First-principles data

Calculations on Na₃V(SO₄)₃ (P1̄) with r²SCAN+U shifted to the HSE06 gap yield a n_∞ of 1.61, a high-frequency relative permittivity of 2.60, a refractive index at a wavelength of 589 nm of 1.63, a Δn (long-wavelength limit) of 0.021, a birefringence Δn at 589 nm of 0.030 and an Abbe no. of 39.

With r²SCAN, we obtain for TaV₄Mn₅ (P4/mmm) a shortest V–Mn bond length of 2.54 Å and a shortest Ta–Mn bond length of 2.78 Å.

With r²SCAN, we obtain for NaNb₃O₈ (Ibam) a compression modulus of 188 GPa.

Calculations on Dion–Jacobson RbCa₂Nb₃O₁₀ with r²SCAN yield an in-plane (ab) hole effective mass of 2.3 mₑ.